Computed values

At the N12 level, Cs substituting for Ba in BaRhIrSn2 (space group I-4m2) (1 in 5) (remark: doubtful: it includes the strain energy of another functional's geometry) shows a substitution energy E_sub of 2.19 eV. According to vdW-DF3-opt1, Al substituting for Sn in SnTe2 (space group P63mc) (1 in 8) (remark: doubtful: it includes the strain energy of another functional's geometry) has a substitution energy E_sub of -0.54 eV. According to GGA-PBEsol, Cd substituting for Au in Rh3AuZn4 (space group Pmmm) (1 in 4) has a substitution energy E_sub of 0.50 eV. At the r²SCAN+rVV10+SOC level, an As_S center in Tl4HgS2 (space group P-1) (1/10 substitution) (remark: doubtful: it includes the strain energy of another functional's geometry) shows a substitution energy E_sub of 1.77 eV. At the r²SCAN level, a Cr_W center in Rh3W (space group P63/mmc) (1/6 substitution) shows a substitution energy E_sub of 0.53 eV. At the PET-OMat-S (machine-learned potential) level, a Te_Se center in ScYSe2 (space group R-3m) (1/14 substitution) shows a substitution energy E_sub of 1.00 eV. At the BEEF-vdW level, an Al_Ga center in GaZn2Ti3 (space group C2/m) (1/6 substitution) (remark: doubtful: it includes the strain energy of another functional's geometry) shows a substitution energy E_sub of 0.18 eV. At the GGA-PBEsol level, an As_N center (next to 1 P) in wurtzite-derived Zn2PN3 (1/18 substitution) shows a substitution energy E_sub of 3.40 eV. According to GGA-PBEsol, a vanadium atom occupying a molybdenum lattice site in Mo2NbSi6 (space group C222) (1/8 substitution) has a substitution energy E_sub of -0.01 eV. According to SevenNet-l3i5 (machine-learned potential), a Pb_Li center (next to 1 As, 3 Li and 2 Sb) in ordered CsLi2As0.5Sb0.5 (space group Pmm2) (1/16 substitution) has a substitution energy E_sub of 0.75 eV. At the PET-OMat-S (machine-learned potential) level, Pb substituting for Ga in UGa3 (space group Pm-3m) (1 in 24) shows a substitution energy E_sub of 0.81 eV. According to PET-OMAD-S (machine-learned potential), Bi substituting for Sb in NaHgPbSb (space group F-43m) (1 in 8) has a substitution energy E_sub of -0.02 eV.